{"formula": "Pt4La2B", "sg": "#11", "xc": "DFT-r2SCAN", "remark": "elastically unstable", "elastic constant C46 [GPa]": 7.6}
{"formula": "TiFeGa5", "sg": "P4/mmm", "xc": "DFT-r2SCAN", "elastic constant C11 [GPa]": 199, "elastic constant C12 [GPa]": 40.4, "elastic constant C13 [GPa]": 79.8, "elastic constant C33 [GPa]": 176, "elastic constant C44 [GPa]": 57.0, "elastic constant C66 [GPa]": 45.7}
{"formula": "CaSb2O4", "sg": "#12", "xc": "r2SCAN+rVV10", "elastic constant C44 [GPa]": 39.3, "elastic constant C55 [GPa]": 10.0, "elastic constant C66 [GPa]": 10.3, "elastic constant C15 [GPa]": 3.4, "elastic constant C25 [GPa]": -2.3, "elastic constant C35 [GPa]": 1.0}
{"formula": "RbDyZnTe3", "sg": "Cmcm", "xc": "r2SCAN+rVV10", "elastic constant C44 [GPa]": 4.1, "elastic constant C55 [GPa]": 19.8, "elastic constant C66 [GPa]": 17.1}
{"formula": "VMnBiO5", "sg": "#2", "xc": "r2SCAN+U", "elastic constant C24 [GPa]": 3.9, "elastic constant C25 [GPa]": 3.6, "elastic constant C26 [GPa]": 2.7, "elastic constant C34 [GPa]": 1.5, "elastic constant C35 [GPa]": -20.8, "elastic constant C36 [GPa]": 10.2}
{"formula": "AuCuMg4La2", "sg": "#38", "xc": "DFT-r2SCAN", "elastic constant C44 [GPa]": 30.0, "elastic constant C55 [GPa]": 26.0, "elastic constant C66 [GPa]": 46.6}
{"formula": "AlFe2Si", "sg": "#221", "xc": "DFT-r2SCAN", "elastic constant C11 [GPa]": 388, "elastic constant C12 [GPa]": 158, "elastic constant C44 [GPa]": 161}
{"formula": "Bi2La4SbN2", "sg": "#12", "xc": "r2SCAN+rVV10", "elastic constant C11 [GPa]": 85.4, "elastic constant C12 [GPa]": 31.2, "elastic constant C13 [GPa]": 25.7, "elastic constant C22 [GPa]": 82.2, "elastic constant C23 [GPa]": 35.1, "elastic constant C33 [GPa]": 105}
{"formula": "Cs3PuO4(OH)2·H2O", "sg": "#14", "xc": "DFT-r2SCAN", "elastic constant C44 [GPa]": 8.6, "elastic constant C55 [GPa]": 7.8, "elastic constant C66 [GPa]": 8.9, "elastic constant C15 [GPa]": -1.0, "elastic constant C25 [GPa]": 0.7, "elastic constant C35 [GPa]": 1.8}
{"formula": "Zn2Ag4La3", "sg": "#12", "xc": "DFT-r2SCAN", "elastic constant C44 [GPa]": 19.0, "elastic constant C55 [GPa]": 16.8, "elastic constant C66 [GPa]": 20.0, "elastic constant C15 [GPa]": -12.9, "elastic constant C25 [GPa]": -10.8, "elastic constant C35 [GPa]": -12.9}
{"formula": "SrCaRu2Ge2", "sg": "P4mm", "xc": "DFT-r2SCAN", "elastic constant C11 [GPa]": 152, "elastic constant C12 [GPa]": 45.6, "elastic constant C13 [GPa]": 34.3, "elastic constant C33 [GPa]": 56.2, "elastic constant C44 [GPa]": 28.7, "elastic constant C66 [GPa]": 69.9}
{"formula": "beta-InSe", "sg": "P63/mmc", "xc": "r2SCAN+rVV10", "elastic constant C11 [GPa]": 70.1, "elastic constant C12 [GPa]": 23.7, "elastic constant C13 [GPa]": 12.0, "elastic constant C33 [GPa]": 34.8, "elastic constant C44 [GPa]": 8.9}
{"formula": "Ag4Ba2SbAs3", "sg": "#115", "xc": "DFT-r2SCAN", "elastic constant C11 [GPa]": 89.5, "elastic constant C12 [GPa]": 43.7, "elastic constant C13 [GPa]": 52.2, "elastic constant C33 [GPa]": 88.4, "elastic constant C44 [GPa]": 25.4, "elastic constant C66 [GPa]": 22.1}
{"formula": "Sr5Ga2Ge", "sg": "I4/mcm", "xc": "DFT-r2SCAN", "elastic constant C11 [GPa]": 41.5, "elastic constant C12 [GPa]": 24.6, "elastic constant C13 [GPa]": 20.6, "elastic constant C33 [GPa]": 40.3, "elastic constant C44 [GPa]": 19.8, "elastic constant C66 [GPa]": 23.2}
{"formula": "VCoS3", "sg": "#11", "xc": "r2SCAN+rVV10", "elastic constant C11 [GPa]": 181, "elastic constant C12 [GPa]": 48.8, "elastic constant C13 [GPa]": 48.2, "elastic constant C22 [GPa]": 200, "elastic constant C23 [GPa]": 31.7, "elastic constant C33 [GPa]": 121}
{"formula": "Mo2Y5O12", "sg": "#31", "xc": "r2SCAN+U", "elastic constant C11 [GPa]": 286, "elastic constant C12 [GPa]": 128, "elastic constant C13 [GPa]": 91.3, "elastic constant C22 [GPa]": 277, "elastic constant C23 [GPa]": 110, "elastic constant C33 [GPa]": 238}